Calculated properties

Crystal  Space group  Functional  Energy of formation [eV per atom]
nitrogen trifluoride  Pa-3  r2SCAN+rVV10  -0.56
Cr3CN2  P-6m2  DFT (r2SCAN)  -0.35
Ta3KTe3  P6_3/m  r2SCAN+rVV10  -0.46
Al2CuRh  Fm-3m  DFT (r2SCAN)  -0.67